Simulation summary

tetragonal Sr4Ca4Ti3Ge5O24 (space group No. 88), (001) face; r2SCAN meta-GGA; surface energy γ: 1.29 J/m²
SrAg5Bi3 (space group P-3); r2SCAN meta-GGA; formation energy from the elements: -0.15 eV/atom
cubic LiBiHg4S3 (space group No. 215); r2SCAN+rVV10; total magnetic moment per atom: 0.00 μ_B/atom
HfAsSe (space group Immm), (001) surface; r2SCAN+D4; surface energy γ: 0.80 J/m²
orthorhombic ZnVS3 (space group No. 20); r2SCAN+rVV10; cell volume per atom: 20.4 A^3/atom
orthorhombic sulfuryl fluoride (SO2F2) (space group No. 42); HSE06 hybrid DFT; computed VBM–CBM gap: 8.21 eV
orthorhombic Pd8Si (space group No. 63); r2SCAN meta-GGA; formation energy from the elements: -0.28 eV/atom
tetragonal In2AlAsP2 (space group No. 119); r2SCAN+rVV10; formation energy from the elements: -0.45 eV/atom